Calculated properties

C8H3Cl3N2O2 [P-1] was studied in r2SCAN+rVV10, where its number of 2p electrons per nitrogen atom in filled states equals 3.8, its occupied N 2p band centre relative to the VBM equals -4.34 eV, its number of 3p electrons per chlorine atom in filled states equals 5.0 and its occupied Cl 3p band centre relative to the VBM equals -3.31 eV.